According to r²SCAN and HSE06, Gd11Y5O24 (C2) has a total (electronic + ionic) dielectric constant of 13.6.
At the DFT (r2SCAN) level, SnCrAgSe2S2 (Imm2) (at 600 K) shows an ω at 50% κ_ph accumulation (100 nm grains) of 37 cm-1 and an ω at 90% κ_ph accumulation (100 nm grains) of 102 cm-1.